DFT results

| Compound | Symmetry | Method | Remark | Result |
|---|---|---|---|---|
| Mg$_8$Zn$_2$Al | Immm | r2SCAN | - | R(450 nm) 84 %; R(550 nm) 83 %; R(633 nm) 82 %; R(650 nm) 82 % |
| Ca$_8$In$_2$Al | Immm | r2SCAN | - | average volume of calcium atoms by Bader partitioning 18.9 Å^3; average volume of indium atoms by Bader partitioning 68.8 Å^3; average volume of aluminum atoms by Bader partitioning 69.5 Å^3 |
| Na$_2$TlCrBr$_6$ | R3 | r²SCAN + SOC | - | Cr orbital moment for magnetization along the c axis 0.010 μB; chromium orbital moment m$_{orb}$ for S ∥ a 0.012 μB |
| YbAl$_2$Si$_2$ | P$\bar{3}$m1 | r2SCAN | - | shear modulus μ 47.2 GPa; Young's modulus 116 GPa; Poisson's ratio (μ) 0.23; density ρ 4.68 g/cm^3; bulk modulus of elasticity 68.9 GPa; A^U 0.25 |
| SnO | I4/m | r²SCAN+rVV10 | elastically unstable | second-order elastic constant C$_{16}$ -1.4 GPa |
| Sc$_3$Hf$_2$TiN$_6$ | C2/m | r2SCAN | - | average volume of scandium atoms by Bader partitioning 8.8 Å^3; average volume of hafnium atoms by Bader partitioning 10.6 Å^3; average volume of titanium atoms by Bader partitioning 8.5 Å^3; average volume of nitrogen atoms by Bader partitioning 12.9 Å^3 |
| Tl3BiS3 | P21/m | r²SCAN+rVV10 | - | electron effective mass m$_n$* (density of states) 1.1 m_e; CB effective density of states at 300 K 2.7e+19 per cm³; energy separation to the next conduction band 0.00 eV; hole effective mass 0.32 m_e; density-of-states mass m$_d$* for holes 0.53 m_e; VB effective density of states at 300 K 9.8e+18 per cm³ |
| Ti$_6$Sb$_2$N | P$\bar{3}$m1 | r2SCAN | - | real part of the dielectric function at 633 nm -3.5; imaginary part of the dielectric function at 633 nm 19 |
| BiNpO$_4$ | P4/mmm | r²SCAN shifted to the HSE06 gap | - | ordinary refractive index at 589 nm 2.45; index of refraction along c at a wavelength of 589 nm 2.68 |
| GaRh2O6 | P42/mnm | r2SCAN | - | avg. Bader charge (Ga) 2.04 e; avg. Bader charge (Rh) 1.78 e; avg. Bader charge (O) -0.94 e |
| SrPdBi | P-6m2 | r²SCAN+rVV10 | - | formation energy per atom -0.8 eV/atom |
| KBiCrCl$_6$ | C2/c | r²SCAN+U+rVV10 | - | theoretical direct band gap 1.58 eV; theoretical E$_g$ (with SOC) 1.35 eV |
| ScMn$_2$Ga$_5$ | I4/mmm | r2SCAN | metallic, and in good metals electrons carry most of the heat | ratio of bulk modulus to shear modulus 1.37; compressional wave velocity 5.07 km/s; transverse sound velocity 3.09 km/s; average acoustic velocity 3.41 km/s; Θ$_D$ 407 K; lower limit of lattice thermal conductivity 1.0 W/mK |
| TiCu$_2$Au$_2$ | C2/m | r2SCAN | - | Ti 3d PDOS at E$_F$ (states/eV/Ti atom) 1.44; Cu 3d PDOS at E$_F$ (states/eV/Cu atom) 0.092; Au 5d PDOS at E$_F$ (states/eV/Au atom) 0.090 |
| Y$_3$MgRh$_4$ | R$\bar{3}$m | r2SCAN | - | bulk modulus B 117 GPa |
| YAu$_2$In$_3$ | Pmc2$_1$ | r2SCAN | - | Au–In nearest-neighbor distance 2.70 Å; Y–Au nearest-neighbor distance 3.06 Å |
| Ba$_2$RuRhGa$_6$ | Immm | r2SCAN | - | reflectance dip wavelength 510 nm; reflectance at the dip minimum 45 % |
| RbSrMnBr$_5$ | C2/c | r²SCAN+U+rVV10 | - | net magnetization 0.6 μB per atom |
| Sc3TaAl8 | R3m | r2SCAN | - | average volume of scandium atoms by Bader partitioning 12.3 Å^3; average volume of tantalum atoms by Bader partitioning 22.6 Å^3; average volume of aluminum atoms by Bader partitioning 18.4 Å^3 |
| Na$_2$AgUCl$_8$ | P2/m | r²SCAN+U | - | abs(m$_{spin}$) on U (SOC) 1.05 μB |
| Ti2Rh9Sn | P4/mmm | r2SCAN | - | real part of the dielectric function at 633 nm -7.0; imaginary part of the dielectric function at 633 nm 38 |
| Rb$_3$WF$_7$ | P4/mbm | r²SCAN+U | - | W–F nearest-neighbor distance 1.95 Å; Rb–F nearest-neighbor distance 2.76 Å |
| ScZr$_3$C$_2$ | P$\bar{3}$m1 | r2SCAN | - | real part of the dielectric function at 633 nm 1.6; imaginary part of the dielectric function at 633 nm 9.7 |
| V$_5$Rh$_6$Si | Immm | r2SCAN | - | V 3d PDOS at E$_F$ (states/eV/V atom) 0.57; Rh 4d PDOS at E$_F$ (states/eV/Rh atom) 0.18; Si 3p PDOS at E$_F$ (states/eV/Si atom) 0.059 |